Calculated properties

HSE06 hybrid DFT run on Sc3Ni4Ge4 (space group Immm), Si substituting for Ge (9-fold site), 1 in 12 finished: near-Fermi-level density of states (DOS, window half-width ≈ 0.4 eV) = 0.341 states/eV per atom
N12 run on Cu6ZnO8 (space group Fm-3m), Mg substituting for Zn, 1 in 4 finished: near-Fermi-level density of states (DOS, window half-width ≈ 0.4 eV) = 0.472 states/eV per atom
AM05 run on titanium gallium nitride (Ti6Ga2N) (space group P4/mmm) finished: near-Fermi-level density of states (DOS, window half-width ≈ 0.4 eV) = 1.086 states/eV per atom
GGA-PBEsol run on Al4Ba2Si3Ge (space group C222) finished: near-Fermi-level density of states (DOS, window half-width ≈ 0.4 eV) = 0.348 states/eV per atom